DFT results

We ran SCAN on InAl$_5$N$_6$ in P3m1 (at 20 GPa) and found that its cell volume per atom is 10.2 Å^3/atom.